We ran r2SCAN on the (010) surface of LaYPt2 (space group Amm2) (5.7 Å film) and found that its WF is 3.32 eV.

When the (010) surface of ordered Ga0.5Al0.5As0.5Sb0.5 (space group Cm) (8.0 Å film) is calculated with MS1 (remark: doubtful: it includes the strain energy of another functional's geometry), the surface energy per unit area is 0.47 J m⁻².

We ran PBEsol+DMFT on MoIr8 (space group I4/mmm) and found that its maximum PM-phase persistent d-shell moment is 0.051 μB, its maximum instantaneous local moment of a d shell is 1.747 μB and its quasiparticle mass enhancement is 1.007.

We ran DD-r2SCANH on Ca3Zr3Te3S2O16 (space group P1) (close pair) and found that its computed largest gap near EF is 3.131 eV and its computed occupied-unoccupied gap is 3.131 eV.

When Pb substituting for Mg in MgLaCuGa2 (space group I-4m2) (1 in 5) is calculated with HSE06, the electronic DOS in a window of about ±0.4 eV centered on the Fermi energy is 0.332 states/eV per atom.

We ran HSE06 on the (100) surface of SrHfIr2Al (space group I-4m2) (8.5 Å film) and found that its WF is 3.42 eV.

We ran PBEsol on the neutral point defect H_i in W2MnB2 (space group P4/mbm) (30-atom cell) (remark: not the ground state) and found that its largest displacement magnitude among host-lattice atoms is 0.098 Å.

When the (100) surface of PdNi4 (space group C2/m) (10.8 Å film) is calculated with LDA, the computed energy gap is 0.00 eV.

When the (001) surface of IrPt (space group I4_1/amd) (11.6 Å film) is calculated with optPBE-vdW (remark: doubtful: it includes the strain energy of another functional's geometry), the surface energy per unit area is 2.44 J m⁻².

We ran LAK on In3GaAl2P6 (space group Pm) and found that its computed largest gap near EF is 2.190 eV and its computed occupied-unoccupied gap is 2.190 eV.

We ran r2SCAN on the (001) surface of CdZrF6 (cadmium hexafluorozirconate) (space group Fm-3m) (12.7 Å film) and found that its surface energy per unit area is 0.33 J m⁻².

When Ti2Ru3Ni2Al3 (space group C2/m) is calculated with r2SCAN+rVV10, the E_f is -0.75 eV atom⁻¹.

We ran PBEsol on the (001) surface of ZrCo4P2 (space group P4_2/mnm) (8.7 Å film) (remark: doubtful) and found that its magnetic moment per atom is 0.35 μB per atom.

We ran AM05 on the (101) surface of Ni3AuZn2 (space group P4/mmm) (8.0 Å film) and found that its electronic DOS in a window of about ±0.2 eV centered on the Fermi energy is 0.675 states/eV per atom.

When a two-dimensional (2D) nanosheet of Cu2SnCl6 (space group R3) (1 layer) is calculated with HISS, the computed minimum direct band gap is 3.167 eV and the hole eff. mass (directional harmonic avg.) is 1.572 m_e.

We ran MN15-L on Sr4Pt2Au (space group R-3m) and found that its electronic DOS in a window of about ±0.4 eV centered on the Fermi energy is 0.545 states/eV per atom.

We ran r2SCAN+SOC on the neutral point defect Ag_i in Au3Ag2 (space group I4/mmm) (25-atom cell, Ag-rich) (remark: doubtful: it includes the strain energy of another functional's geometry) and found that its defect formation energy is 3.46 eV.

When the (010) surface of TaVGe (space group Pnma) (3.4 Å film) is calculated with PBEsol, the computed energy gap is 0.00 eV.

We ran r2SCAN on the point defect Al_As in La4BiAs2 (space group P2_1/m) (1 in 8) and found that its substitutional energy is 3.59 eV.

We ran PBEsol on the (010) surface of PuOsB4 (space group Cmmm) (9.4 Å film) (remark: not the ground state) and found that its electronic DOS in a window of about ±0.2 eV centered on the Fermi energy is 1.115 states/eV per atom, its electron spin polarization in an energy window around EF is 77.04 % and its largest atomic spin magnetic moment is 4.309 μB.

We ran GAM on the neutral point defect As_P (site 1 of 6) in ordered In0.875Ga0.125P0.75As0.25 (space group Pm) (32-atom cell, from the pure elements) (remark: doubtful: it includes the strain energy of another functional's geometry) and found that its defect formation energy is 0.18 eV.

We ran SevenNet-l3i5 (machine-learned potential) on a neutral Mo-on-Te antisite (site 4 of 4) in TiMo3Te8 (space group Pmm2) (24-atom cell, from the pure elements) (remark: doubtful: it includes the strain energy of another functional's geometry) and found that its defect formation energy is 2.98 eV.

When ZrPtSe4 (space group C2/m) is calculated with PET-MAD-S 1.6+D3(BJ) (machine-learned potential), the E_f is -0.98 eV atom⁻¹.

We ran HISS on GaS2 (space group P-1) and found that its computed energy gap is 2.61 eV.

When PdIn (space group C2/m) is calculated with HISS, the electronic DOS in a window of about ±0.4 eV centered on the Fermi energy is 0.292 states/eV per atom.

When the (110) surface of SmTl (space group Pm-3m) (5.5 Å film) is calculated with PBEsol, the magnetic moment per atom is 3.04 μB per atom.

We ran r2SCAN on the neutral point defect V_Pt (next to 10 Pt and 2 W) in WPt5 (space group R32) (24-atom cell, W-rich) and found that its defect formation energy is 0.89 eV.

When the neutral point defect Pt_Y in Y2Pt9Ag (space group P4/mmm) (24-atom cell) is calculated with HSE06, the electronic DOS in a window of about ±0.4 eV centered on the Fermi energy is 0.713 states/eV per atom.

We ran LDA on the (100) surface of YAlN2 (space group Pna2_1) (11.9 Å film) and found that its electron affinity is 2.05 eV.

When a neutral Se interstitial in Y8Si3Te3Se (space group R-3m) (30-atom cell) is calculated with PBEsol, the electronic DOS in a window of about ±0.4 eV centered on the Fermi energy is 0.344 states/eV per atom.

When the (010) surface of AgH3NBr (space group P2_1/m) (5.9 Å film) is calculated with vdW-DF2, the ionization potential is 5.63 eV.

We ran HSE06 on the (100) surface of ordered AlP0.4As0.2Sb0.4 (space group Imm2) (8.2 Å film) and found that its nearest-neighbor distance averaged over all atoms is 2.422 Å, its separation of the film's two opposite outermost atomic planes is 7.140 Å and its minimum distance between any two atoms is 2.320 Å.